First-principles data

Q: What does HSE06 ΔSCF on r2SCAN geometries give for the aluminum-vacancy pair (Al_Ga–V_In) in GaInO₄Zn (P2/m, no. 10) (Ga and Zn ordered in rows, charge -3, on the In site with 6 O at 2.15 to 2.21 Å, atom: O with 1 Al at 1.78 Å and 2 In at 2.12 Å, 1.8 Å from the defect) (remark: such values missed their lab check)?
A: The core-level O 1s binding-energy shift (relative to the same site in the perfect crystal) is -1.71 eV and the core-level O 1s binding-energy shift (relative to the mean over O's sites in the perfect crystal) is -1.81 eV.